First-principles data

crystal	space group	system	method	result
TlVO3 (thallium metavanadate)	Pbcm, #57	(010) surface plane, 21.9 Å film	PET-MAD-S 1.6 (machine-learned potential)	surface energy 0.27 J/m²
AuTl2	I4/mcm, #140	neutral V_{Au} defect, 24-atom cell	r²SCAN	mean outward shift of the defect site's first shell of neighbours -0.085 Å; largest shift of a host atom 0.088 Å
Mo2SeTe3	Pmn21	-	vdW-DF-C09	hole mass (harmonic mean over directions) 1.376 m_e
S4SnTi	Imma, #74	(110) surface plane, 10.2 Å film	PBE	electron affinity 5.41 eV